{"compound": "L10 AuCu", "space_group": "P4/mmm", "method": "HSE06", "remark": "without LO-TO splitting", "ω_max(Γ) [cm⁻¹]": 184}
{"compound": "Co4HfNbSi4", "space_group": "Cmmm", "system": "+0.8% uniaxial strain along [100]", "method": "HSE06", "remark": "without LO-TO splitting", "ω_max(Γ) [cm⁻¹]": 542}
{"compound": "Er2BiO2", "space_group": "I4/mmm", "system": "on the lattice of La2BiO2", "method": "PBEsol", "magnetic moment [μB per atom]": 1.1}
{"compound": "Ba2Pb2P2O", "space_group": "I4/mmm", "method": "HSE06", "formation energy from the elements [eV per atom]": -0.8}